First-principles data

Task: estimate the rev-vdW-DF2//r2SCAN+rVV10 result for acetylacetone (enol) adsorbed on bare hexagonal La2O3(0001) (coverage 0.83 per nm², reacted: split into C5H7O2 (on La) and H (on O), 1 O-H bond opened) (remark: other products may be lower).
Answer: reactive adsorption energy from the gas (negative if exothermic) -1.56 eV